Simulation summary

According to r²SCAN on HSE06 geometries, an interstitial F atom complexed with Mo incorporated on the In sublattice in bixbyite In2O3 (charge 0, spin 1, on the In site with 6 O at a mean 2.19 Å, about C1 symmetry, nucleus: Mo with 6 O at 1.96 to 2.17 Å and 1 F at 2.07 Å, part of the defect and with the most spin) (remark: not checked against measurements) has a molybdenum-95 NQCC of -5.49 MHz.